crystal	symmetry	method	result
orthorhombic V₁₂AuGa₃	Pmmm	DFT-r2SCAN	nearest neighbours (V–V) 2.39 Å; nearest neighbours (V–Ga) 2.67 Å; nearest neighbours (V–Au) 2.69 Å
triclinic PtGe₁₃Si₁₇P	P1	DFT-r2SCAN	nearest neighbours (Si–P) 2.30 Å; nearest neighbours (Pt–Si) 2.31 Å; nearest neighbours (Si–Si) 2.34 Å; nearest neighbours (Ge–P) 2.36 Å; nearest neighbours (Ge–Si) 2.38 Å
rhombohedral Cu₃Hf₃S₈	R3̄m	DFT-r2SCAN	nearest neighbours (Cu–S) 2.28 Å; nearest neighbours (Hf–S) 2.53 Å
orthorhombic Ca₂Cu	Pnma	DFT-r2SCAN	nearest neighbours (Ca–Cu) 2.99 Å
RbLuCdSe3	Cmcm	r2SCAN+rVV10	nearest neighbours (Cd–Se) 2.58 Å; nearest neighbours (Lu–Se) 2.85 Å; nearest neighbours (Rb–Se) 3.43 Å
orthorhombic YScIn₂	Pmmm	DFT-r2SCAN	nearest neighbours (In–In) 3.13 Å; nearest neighbours (Sc–In) 3.14 Å; nearest neighbours (Y–In) 3.28 Å
monoclinic Na₃Ce₂PaS₆	C2/m	DFT-r2SCAN	nearest neighbours (Pa–S) 2.78 Å; nearest neighbours (Ce–S) 2.88 Å; nearest neighbours (Na–S) 2.92 Å
orthorhombic Ba₂InZrS₅	Cmc2₁	r2SCAN+rVV10	nearest neighbours (In–S) 2.40 Å; nearest neighbours (Zr–S) 2.47 Å; nearest neighbours (Ba–S) 3.10 Å
trigonal Cs₃AgMn₂Br₉	P3̄m1	r2SCAN+U+rVV10	nearest neighbours (Mn–Br) 2.61 Å; nearest neighbours (Ag–Br) 2.75 Å; nearest neighbours (Cs–Br) 3.77 Å
monoclinic SrNi₂	C2/m	DFT-r2SCAN	nearest neighbours (Ni–Ni) 2.32 Å; nearest neighbours (Sr–Ni) 3.00 Å
orthorhombic MnRhCu₁₄	Amm2	DFT-r2SCAN	nearest neighbours (Cu–Cu) 2.52 Å; nearest neighbours (Mn–Rh) 2.54 Å
orthorhombic CuPSe₂	Pnma	DFT-r2SCAN	nearest neighbours (P–Se) 2.19 Å; nearest neighbours (Cu–Se) 2.40 Å